First-principles data

ScInBiO₂ (I4mm) / HSE06 / density of states within about 0.4 eV of the Fermi level 0.165 states/eV per atom / energy of mixing from Sc2BiO2 and In2BiO2 in the I4/mmm structure 2.274 meV/atom
Hf2Ir5Pt (Pbam), neutral H interstitial, 32-atom cell / r2SCAN / density of states within about 0.4 eV of the Fermi level 0.481 states/eV per atom
Zr₂Pt₃Si₄ (P2₁/c), neutral Si_{Pt} defect (7-fold site), simulation box of 36 atoms / PBEsol / density of states within about 0.4 eV of the Fermi level 0.348 states/eV per atom
KOsOBr₄, sheet / rMGGAC / density of states within about 0.4 eV of the Fermi level 0.463 states/eV per atom
In3AlN2As2 (Cm) / HSE06 / density of states within about 0.4 eV of the Fermi level 0.085 states/eV per atom
Pt₂Sn₃ (P6₃/mmc), Pb_{Pt} defect, Pb doping level: 25% / HISS / density of states within about 0.4 eV of the Fermi level 0.305 states/eV per atom
Ca₂RhZn₃ (R3̄m), neutral Rh_{Ca} defect, simulation box of 24 atoms / r²SCAN-L / density of states within about 0.4 eV of the Fermi level 0.510 states/eV per atom
BaSr₂Zn (C2/m), Mg_{Zn} defect, site fraction 1/8 / PBEsol / density of states within about 0.4 eV of the Fermi level 1.023 states/eV per atom
ZrNiSi₂ (Cmcm) / HISS / density of states within about 0.4 eV of the Fermi level 0.171 states/eV per atom
IrCuIn₄ (P4/mmm), neutral In_{Cu} defect, simulation box of 24 atoms / r2SCAN / density of states within about 0.4 eV of the Fermi level 0.401 states/eV per atom
Ta5Mo2 (R-3m), Zr substituting for Ta (next to 4 Mo and 10 Ta), 20% Zr / OFR2 / density of states within about 0.4 eV of the Fermi level 1.018 states/eV per atom
Ta2Nb10Sn3As (Pmmm), Sb substituting for Sn (next to 12 Nb), 1 in 6 / HSE06 / density of states within about 0.4 eV of the Fermi level 0.726 states/eV per atom
CuCoNiS4 (Imma), neutral Ni-on-S antisite (next to 1 Co, 1 Cu and 2 Ni), 28-atom cell / r2SCAN / density of states within about 0.4 eV of the Fermi level 0.319 states/eV per atom
A15 Ta₃Sn, Au_{Sn} defect, site fraction 1/8 / PBEsol / density of states within about 0.4 eV of the Fermi level 1.003 states/eV per atom
6R-TaS2 (R3m) / rVV10 (remark: doubtful: a reported test of magnetic order or of stability may not show what is said of it) / density of states within about 0.4 eV of the Fermi level 0.542 states/eV per atom
FeAg₃F₇ (Cmmm) / HSE06 (remark: not the ground state) / density of states within about 0.4 eV of the Fermi level 0.106 states/eV per atom / spin polarisation near the Fermi level 100 % / largest spin moment on one atom 4.258 μB
Ni3Ga2Al (P-3m1) / r2SCAN / density of states within about 0.4 eV of the Fermi level 0.431 states/eV per atom
Hf₃N (R3̄c) / OFR2 / density of states within about 0.4 eV of the Fermi level 0.638 states/eV per atom
Ta₂NbSi₃C₆ (P3m1) / r2SCAN / density of states within about 0.4 eV of the Fermi level 0.201 states/eV per atom
Mg₄Hf₃ZrCu₃AgIn₄ (R3m) / BEEF-vdW (remark: doubtful) / density of states within about 0.4 eV of the Fermi level 0.470 states/eV per atom
UFe2B6 (Immm) / LDA / density of states within about 0.4 eV of the Fermi level 0.805 states/eV per atom / spin polarisation near the Fermi level 4.69 % / largest spin moment on one atom 0.250 μB
TiCo (Pnma), neutral Co vacancy, 32-atom cell / BEEF-vdW / density of states within about 0.4 eV of the Fermi level 0.896 states/eV per atom
In3N2P (P3m1), Pb substituting for In (site 3 of 6), 1 in 18 / LDA / density of states within about 0.4 eV of the Fermi level 0.113 states/eV per atom
WAu₉Sn₂ (R3), two solute atoms far from each other / vdW-DF-cx / density of states within about 0.4 eV of the Fermi level 0.489 states/eV per atom